| Compound | Case | Theory | Remark | Result |
|---|---|---|---|---|
| cleavage of the Ti–O bond by NH3 in water for the Ti(OH)3-OTi(OH)3 cluster model of TiO2 | 3 additional explicit water molecules, 1 M etchant, pathway in which the metal first binds the incoming group | ωB97M-V/SMD//B3LYP-D4 | this method missed its lab check; the change with temperature is unreliable; the metal has fewer neighbors than in many solids, so may react far more easily than its film; the metal may hold too few waters; ωB97M-V's barriers on metals are below measured ones; forms with a further bridge, which can be much lower, were left out | effective activation Gibbs energy at 80 °C (maximum rise above the lowest preceding minimum, reactants included) 57.9 kJ/mol; log10 of the reaction rate per bond in 1/s from the Eyring equation at 80 °C with 1 M etchant 4.3 |
| HF2⁻-induced splitting of Si(OH)F2-OSiH3 (SiO2 model cluster) at its Si–O bond under aqueous conditions | 4 added explicit waters, c(etchant) = 1 mol/L, along the associative path | ωB97M-V/SMD//B3LYP-D4 | this method missed its lab check; the change with temperature is unreliable | ΔG‡(80 °C, largest rise from reactants or any earlier minimum, incl. off-path) 36.3 kJ/mol; log10 of the reaction rate per bond in 1/s from the Eyring equation at 80 °C with 1 M etchant 7.5 |
| H3PO4-induced Si–N bond breaking in water at the SiH-NH vertex of a Si4(NH)6 cage that represents silicon nitride and carries H at its remaining vertices | 3 extra explicit H2O, [etchant] = 1 M, direct route, no adduct | ωB97M-V/SMD//B3LYP-D4 | this method missed its lab check; the change with temperature is unreliable; ωB97M-V's Si-N barriers are far below those from measured etch rates | effective activation Gibbs energy at 80 °C (maximum rise above the lowest preceding minimum, reactants included) 23.3 kJ/mol; log10 of the reaction rate per bond in 1/s from the Eyring equation at 80 °C with 1 M etchant 9.4; effective activation Gibbs energy at 160 °C (maximum rise above the lowest preceding minimum, reactants included) 40.6 kJ/mol; log10 of the reaction rate per bond in 1/s from the Eyring equation at 160 °C with 1 M etchant 8.1 |
| cleavage of the Si–O bond by HF in water for the Si(OH)3-OSiH3 cluster model of SiO2 | 4 added explicit waters, c(etchant) = 1 mol/L, along the associative path | ωB97M-V/SMD//B3LYP-D4 | this method missed its lab check; the change with temperature is unreliable | effective activation Gibbs energy at 80 °C (maximum rise above the lowest preceding minimum, reactants included) 70.4 kJ/mol; log10 of the reaction rate per bond in 1/s from the Eyring equation at 80 °C with 1 M etchant 2.5 |